According to HSE06, EuAuGe (P-6m2) (remark: doubtful) has a mean density of states in a window of roughly ±0.2 eV centred on E_F of 0.259 states/eV per atom.

According to r2SCAN+rVV10, RuCoAl (Cmcm) ((001) biaxial strain, ε = -0.8%) has a mean density of states in a window of roughly ±0.2 eV centred on E_F of 0.651 states/eV per atom, a spin polarization P close to the Fermi level of -44.18 %, a largest on-site spin moment of 2.071 μ_B, a strain energy of 2.130 meV atom⁻¹ and an avg. in-plane stress (+ = tension) of -3.184 GPa.

According to HSE06, Si4C3Ge (P-43m) (under 1.5 GPa) has a mean density of states in a window of roughly ±0.2 eV centred on E_F of 0.063 states/eV per atom.

According to HSE06, In4NAs3 (P3m1) has a mean density of states in a window of roughly ±0.2 eV centred on E_F of 0.052 states/eV per atom.